- Ti2Pd2Sn (R-3m), (0001) surface, 14.2 Å film: WC (remark: doubtful: it includes the strain energy of another functional's geometry) surface energy 1.75 J/m^2
- pyrite-type palladium dinitride, Cu_Pd, 1 of 16 replaced: PET-OMat-S (machine-learned potential) substitutional energy -0.06 eV
- As2BaMnO8 (C2/m): PBEsol (remark: not the ground state) heat of formation -1.78 eV/atom
- Zr4NbC4, (001) film, about 9 Å thick (on the ordered crystal's own axes), with Ge for the outermost C: vdW-DF3-opt1 WF 4.60 eV
- HfZr5C2P2 (Amm2): r²SCAN volume per atom 16.5 Å³ per atom
- HfNiP2 (P4/nmm): PBEsol+DMFT largest long-lived d-shell local moment in the paramagnetic state 0.046 μB, highest instantaneous on-site magnetic moment of the d electrons 0.953 μB
- Ni4Pd4Rh, (100)-oriented film, thickness ≈ 8 Å, indices referred to the ordered cell, Au substituted for the outermost Ni: BEEF-vdW DOS within ~0.2 eV of E_F 1.162 states/eV per atom, spin polarization around the Fermi energy -60.43 %, highest spin moment of any atom 0.973 μB
- Ga2In2PSb3 (P3m1), (11-20) slab, 4.3 Å thin film: HISS+SOC theoretical smallest direct gap 2.161 eV
- Cl4HgTi2 (C2/m): LDA (remark: doubtful: it includes the strain energy of another functional's geometry) heat of formation -1.48 eV/atom
- CCrN4Ti4 (R3m), Hf_Ti (site 2 of 4), 1 of 16 replaced: PBEsol substitutional energy 0.41 eV
- C4Hf2NbW (C2/m), (010) slab, 4.7 Å thin film: PBEsol surface energy 3.52 J/m^2
- Ni2SeTe2 (P-1), (001) slab, 19.9 Å thin film: HSEsol DOS within ~0.2 eV of E_F 0.463 states/eV per atom
- zinc monoselenide (P4_2/mnm), (101) slab, 10.4 Å thin film: PBEsol electron affinity 3.84 eV; vs experiment: ZnSe (cubic, F-43m): electron affinity = 4.09 eV
- CdS3Zn2 (R3m), (11-20) slab, 7.8 Å thin film: r²SCAN theoretical band gap 2.69 eV
- CsK2CdF5 (Immm), (100) surface, 8.7 Å film: LDA electron affinity 2.01 eV
- TiCu3S4 (I-42m), neutral Cu vacancy (site 1 of 2), 32-atom cell, from the pure elements: HSE06 (remark: doubtful: it includes the strain energy of another functional's geometry) energy of formation 1.98 eV
- NiSi2 (I4/mmm), neutral Ni vacancy, under -0.75% of biaxial strain in the (001) plane, 24-atom cell: LDA DOS within ~0.4 eV of E_F 0.287 states/eV per atom
- CaLiSb (Pnma), (001) slab, 8.2 Å thin film: WC theoretical band gap 1.32 eV
- LaRhSi2 (Cmcm), (001) surface, 8.4 Å film: PET-OMat-S (machine-learned potential) surface energy 1.14 J/m^2
- SSc2 (P4/nmm), (101) slab, 10.1 Å thin film: PBEsol surface energy 1.39 J/m^2
- MnNi3 (P6_3/mmc), (0001) slab, 8.1 Å thin film: r2SCAN+rVV10 magnetic moment per atom 1.50 Bohr magnetons per atom
- Co4NiPd8Pt3 (R3m): PBEsol volume per atom 13.5 Å³ per atom
- AuBi2Y (P4/mmm), neutral V_Y, periodic cell with 32 atoms: r2SCAN+SOC DOS within ~0.4 eV of E_F 0.450 states/eV per atom
- BiGa3Pt4Sr2 (C222), neutral V_Sr, relative to the pure elements, supercell of 30 atoms: SevenNet-l3i5 (machine-learned potential) energy of formation 2.94 eV